DFT results

formula	symmetry	system	method	result
BiNbO4	C2/c	+2% biaxial strain in the (001) plane	r²SCAN	energy difference ΔE with respect to the unstrained lattice 3.955 meV atom⁻¹; average in-plane normal stress (+ tensile, − compressive) 2.141 GPa
roquesite (CuInS2)	-	(001) in-plane biaxial strain of -1.5%	SOGGA	energy difference ΔE with respect to the unstrained lattice 2.227 meV atom⁻¹; average in-plane normal stress (+ tensile, − compressive) -1.108 GPa
Na2LiTaS4	P-42m	+1% uniaxial strain along [100]	PET-OMat-S+D3(BJ) (machine-learned potential)	energy difference ΔE with respect to the unstrained lattice 0.304 meV atom⁻¹; applied uniaxial stress (σ > 0 for tension) 0.275 GPa
Ca2AuO2Br	R-3m, rhombohedral	(0001) in-plane biaxial strain of -1.5%	SevenNet-0 (machine-learned potential)	energy difference ΔE with respect to the unstrained lattice 3.219 meV atom⁻¹; average in-plane normal stress (+ tensile, − compressive) -1.689 GPa
CaSnS2	P4/mmm, tetragonal	(001) in-plane biaxial strain of +1.5%	GGA-PBEsol	energy difference ΔE with respect to the unstrained lattice 4.666 meV atom⁻¹; average in-plane normal stress (+ tensile, − compressive) 2.162 GPa
Mg2H2O3	P-3m1, trigonal	uniaxial [11-20] strain of -3%	DFT-LDA	energy difference ΔE with respect to the unstrained lattice 5.186 meV atom⁻¹; applied uniaxial stress (σ > 0 for tension) -6.833 GPa
delafossite LaCuO2	-	uniaxial [11-20] strain of +2%	r²SCAN	energy difference ΔE with respect to the unstrained lattice 2.630 meV atom⁻¹; applied uniaxial stress (σ > 0 for tension) 2.325 GPa
rock-salt InN	-	uniaxial [110] strain of +3%	SevenNet-l3i5 (machine-learned potential)	energy difference ΔE with respect to the unstrained lattice 7.490 meV atom⁻¹; applied uniaxial stress (σ > 0 for tension) 6.012 GPa